monoclinic Cs2Hg2Te3 (C2/m), +3% shear strain between [100] and [010]
functional: PBEsol
E(ε) − E(0): 1.163 meV per atom
stress in shear: 0.298 GPa

triclinic GaNbO4 (P1), P1 order with 59% unlike pairs
functional: MACE-MPA-0 (machine-learned potential)
energy difference ΔE with respect to the C2/m ordered configuration: 81.98 meV per atom

cubic Au7Co (Fm-3m), on the lattice of Ir7Co
functional: SevenNet-l3i5 (machine-learned potential)
Hill-averaged shear modulus G_H: 66.87 GPa
VRH Young's modulus: 189.0 GPa
elastic constant C11: 405.7 GPa
elastic constant C12: 343.8 GPa
elastic constant C44: 111.3 GPa
VRH Poisson's ratio: 0.414

Zr2Co2GeSb (I-42d)
functional: MACE-MPA-0 (machine-learned potential)
ΔE_f: -0.63 eV atom⁻¹

tetragonal AgCuHgGeS4 (I-4), -3% uniaxial strain along [100]
functional: PBEsol
E(ε) − E(0): 2.272 meV per atom
σ (uniaxial, tension positive): -1.102 GPa

rhombohedral EuCa6 (R-3), +2.4% biaxial strain in the (0001) plane, other dimensions held
functional: PBEsol
magnetization M: 1.10 Bohr magnetons per atom

tetragonal Y2PdMn3In4 (P-4m2)
functional: HSE12
volume per atom: 22.9 Å^3/atom

monoclinic In2SnF6 (C2/m)
functional: WC
ΔE_f: -2.12 eV atom⁻¹

orthorhombic Sr2Ga2O5 (Immm)
functional: r2SCAN
CBM effective mass: 0.48 m0

tetragonal Y5AgSe8 (I-4)
functional: LDA
optical absorption threshold at 10 per micron: 2.052 eV
589 nm reflectivity: 39.04 %
real refractive index (589 nm): 4.260
k at 589 nm: 0.536
real refractive index (193 nm): 1.577
k at 193 nm: 2.183

tetragonal FeRhPdMn (I-4m2), at 9 GPa
functional: PBEsol+DMFT
maximum dynamically screened moment of a d shell in the paramagnetic state: 3.455 Bohr magnetons
largest instantaneous d-shell magnetic moment: 3.650 Bohr magnetons

orthorhombic C6H2Br2N2O (P212121), at 1 GPa
functional: rVV10
theoretical bandgap energy: 1.66 eV

orthorhombic Pd2In (Pnma)
functional: PBEsol
volume per atom: 16.1 Å^3/atom

tetragonal TaW6Ru (P4/mmm)
functional: r2SCAN
ΔE_f: 0.04 eV atom⁻¹

orthorhombic Sr3SnTe4 (Pmm2), +1% uniaxial strain along [001]
functional: PET-OMat-S (machine-learned potential)
E(ε) − E(0): 0.405 meV per atom
σ (uniaxial, tension positive): 0.361 GPa

orthorhombic TaTi2 (Cmmm)
functional: PBEsol
volume per atom: 16.8 Å^3/atom

orthorhombic NbW2Pt2Al4 (C222)
functional: HSE06
volume per atom: 15.4 Å^3/atom

Li2ZnSnS4 (Pc)
functional: r2SCAN
CBM effective mass: 0.44 m0

orthorhombic YNi2Zn (Pmma), +2.4% shear strain between [100] and [001]
functional: OFR2
D(E) averaged from about 0.2 eV below to about 0.2 eV above E_F: 0.703 states/eV per atom

tetragonal ordered LiMg0.5Cd0.5Bi (P-4m2)
functional: r2SCAN
remark: doubtful: the gap is so narrow that the bands may be inverted
harmonic mean of the directional hole effective masses: 0.055 m0

tetragonal ordered Sr0.5Ca0.5F2 (P4/mmm), -2% biaxial strain in the (001) plane
functional: HSE06
theoretical bandgap energy: 9.09 eV

AgPd4NiSn2 (Amm2)
functional: PBEsol
volume per atom: 15.5 Å^3/atom

hexagonal Hg3S2Se (P63mc)
functional: Stillinger-Weber (force field)
Hill-averaged shear modulus G_H: 22.21 GPa
VRH Young's modulus: 59.56 GPa
elastic constant C11: 93.91 GPa
elastic constant C12: 49.16 GPa
elastic constant C13: 44.28 GPa
elastic constant C33: 97.91 GPa

orthorhombic Y3GaSe2 (Immm)
functional: r2SCAN
a: 4.014 Å
b-axis lattice constant: 5.819 Å
c: 12.66 Å
mass density: 5.552 g/cc
average nearest-neighbour interatomic distance: 2.897 Å